thermal ALD of TiSi2 on Si-terminated C54-TiSi2(111) from Ti(N(CH3)2)2Cl2, then SiH4, then H2, doses: 10 Pa for 2 s then 100 Pa for 10 s then 100 Pa for 10 s, with 5 s purges
functional: a mean-field microkinetic model on optB88-vdW//rev-vdW-DF2 (worse than guessing on published processes)
remark: this model missed its lab check; growth from the precursor alone may be false; the model has no sink for the precursor's carbon, so any that stays limits growth; some by-products' volatility is assumed; saturation is unsure, as dense layers rebuild the surface; no growth of TiSi2, with solid SiC favoured; that may be false, as this functional puts deposition too far uphill
net Si GPC at 100 °C: 0.00 atoms/nm²
net Ti GPC at 100 °C: 0.00 atoms/nm²
net Si GPC at 200 °C: 0.00 atoms/nm²
net Ti GPC at 200 °C: 0.00 atoms/nm²

thermal ALD of TaSi2 on Si-terminated TaSi2(10-12) using TaI5 and then SiH3CH3, doses: 10 Pa for 2 s then 100 Pa for 10 s, with 5 s purges
functional: a mean-field microkinetic model on r²SCAN+rVV10//rev-vdW-DF2 (worse than guessing on published processes)
remark: this model missed its lab check; growth from the precursor alone may be false; saturation is unsure, as dense layers rebuild the surface; etching, with solid C favoured; that may be false, as this functional puts deposition too far uphill; the amount may depend on the film's assumed reach
net Si GPC at 400 °C: -10 atoms/nm²
net Ta GPC at 400 °C: -5.0 atoms/nm²

thermal ALD of WSi2 on Si-terminated tetragonal WSi2(112) using WOF4, SiH4 and H2 in sequence, doses: 10 Pa for 2 s then 100 Pa for 10 s then 100 Pa for 10 s, with 5 s purges
functional: a mean-field microkinetic model on rev-vdW-DF2 (worse than guessing on published processes)
remark: this model missed its lab check; some by-products' volatility is assumed; saturation is unsure, as dense layers rebuild the surface; no growth of WSi2, with solid SiO2 favoured; that may be false, as this functional puts deposition too far uphill
net Si GPC at 100 °C: 0.00 atoms/nm²
net W GPC at 100 °C: 0.00 atoms/nm²
net Si GPC at 300 °C: 0.00 atoms/nm²
net W GPC at 300 °C: 0.00 atoms/nm²
net Si GPC at 400 °C: 0.00 atoms/nm²
net W GPC at 400 °C: 0.00 atoms/nm²